First-principles data

Task: estimate the HSE12s result for a slab cut parallel to the (001) plane of AuPd8Fe2 (film thickness ~12 Å, plane indexed on the ordered lattice, Ni replacing the outermost Pd atoms).
Answer: magnetic moment per atom 0.95 Bohr magnetons per atom

Q: What does GGA-PBEsol give for substitutional C on the N site (next to 3 Ta and 3 Ti) in W2TaTi2N5 (P3m1, trigonal) (on 1 of 20 sublattice sites)?
A: The energy of substitution is 2.06 eV.

Q: What does r2SCAN+D3(BJ)-ATM give for substitutional Lu on the Sc site in rock-salt ScN (on 1 of 16 sublattice sites)?
A: The energy of substitution is 0.44 eV.

Q: What does PET-OMat-S (machine-learned potential) give for a neutral Mg vacancy (6-fold site) in Ba6Mg7 (R-3m) (26-atom cell, Mg-rich)?
A: The formation enthalpy is 0.72 eV.

Q: What does GGA-PBEsol give for LiNa3Fr2P2 (Pm, monoclinic)?
A: The G_Hill is 7.25 GPa, the Young's modulus (Voigt–Reuss–Hill average) is 19.01 GPa, the maximum zone-centre vibrational frequency of the computational cell is 298.6 cm-1, the energy relative to the composition-weighted average of FrNa2P and FrLi2P in their Pmmn forms is 28.30 meV per atom, the Poisson's ratio (Hill) is 0.311 and the polycrystalline longitudinal elastic wave velocity vl is 2.563 km/s.

Q: What does HSE06 hybrid DFT give for AlGa2In2Sb5 (I-4m2, tetragonal)?
A: The formation energy from the elements is -0.23 eV/atom.

Q: What does vdW-DF3-opt2 give for substitutional Pd on the Ir site in AlIr2Y3Mg3 (P31m, trigonal) (on 1 of 6 sublattice sites)?
A: The N(E) within ~0.4 eV of EF is 0.632 states/eV per atom.

Task: estimate the r2SCAN meta-GGA result for a neutral Hg-on-Te antisite defect (site 5 of 5) in HgCd4Te5 (Cm, monoclinic) (30-atom host supercell, chemical potentials taken from the elemental phases).
Answer: formation enthalpy 2.47 eV

Q: What does r2SCAN+D3(BJ) give for a (11-20)-oriented InZr4C2S surface (P-6m2, hexagonal) (8.4 Å thick film)?
A: The surface energy per unit area is 2.50 J m⁻².

Q: What does PET-OMat-S (machine-learned potential) give for substitutional Bi on the S site (site 2 of 3) in monoclinic Ga2S3 (Cc, monoclinic) (on 1 of 18 sublattice sites)?
A: The energy of substitution is 2.02 eV.

Q: What does vdW-DF give for a neutral missing Sn atom (next to 1 Co and 8 Sn) in Sn8Co (P31m, trigonal) (Co-rich limit, 27-atom supercell) (remark: doubtful: it includes the strain energy of another functional's geometry)?
A: The formation enthalpy is -0.18 eV.

Q: What does r2SCAN meta-GGA give for a neutral Se vacancy (5-fold site) in La3Y3ScSe8 (R-3m) (30-atom cell)?
A: The N(E) within ~0.4 eV of EF is 0.506 states/eV per atom.

Task: estimate the HSE06 hybrid DFT result for AlGa2Pt2 (P-3m1, trigonal).
Answer: N(E) within ~0.4 eV of EF 0.165 states/eV per atom

Task: estimate the AM05 result for substitutional Te on the Se site in SnPbSSe (P2_1/m, monoclinic) (on 1 of 8 sublattice sites).
Answer: energy of substitution 0.50 eV

Q: What does GGA-PBEsol give for Ta6V2HfC6 (Immm, orthorhombic)?
A: The formation energy from the elements is -0.60 eV/atom.

Task: estimate the r2SCAN+rVV10 result for substitutional Al on the Sn site in SnGeSe3 (P-31m, trigonal) (on 1 of 6 sublattice sites).
Answer: a-axis lattice constant 6.623 Å, length of lattice vector c 6.790 Å, ⟨d⟩ from the doped site to its 6 NNs 2.622 Å and volume change per atom -0.907 %